Computed values

## Ag (space group Fm-3m), diffusion of interstitial N
RPBE + harmonic transition-state theory on rescaled r2SCAN geometries and vibrations results
remark: the same calculation in r2SCAN missed its lab check on diffusivities
log10 diffusivity (m²/s, T = 100 °C): -13.4
log10 diffusivity (m²/s, T = 400 °C): -10.2
log10 diffusivity (m²/s, T = 800 °C): -8.7
diffusion activation energy Q (from the slope of the Arrhenius plot at 400 °C): 0.53 eV
log10 of the diffusion pre-exponential factor D0 (m²/s) at 400 °C: -6.3

## W (space group Pm-3n), diffusion of interstitial S
r2SCAN+rVV10 + harmonic transition-state theory on rescaled r2SCAN geometries and vibrations results
remark: not checked against measurements; most of the impurity would be trapped at vacancies, so a measured diffusivity would be lower
log10 diffusivity (m²/s, T = 100 °C): -17.8
log10 diffusivity (m²/s, T = 400 °C): -12.6
log10 diffusivity (m²/s, T = 800 °C): -10.1
diffusion activation energy Q (from the slope of the Arrhenius plot at 400 °C): 0.88 eV
log10 of the diffusion pre-exponential factor D0 (m²/s) at 400 °C: -6.0